At the DD-PBE0 on HSE06 geometries level, Sn on Si's site next to interstitial Na in alpha-quartz SiO2 (P3221) (charge 0, spin 1/2, about C1 symmetry, nucleus: Na with 6 O at 2.19 to 2.42 Å, part of the defect, 2.89 Å from the atom with the most spin) shows a ²³Na NQCC of -3.70 MHz and a Voronoi atomic spin population ρ of 0.000 electrons.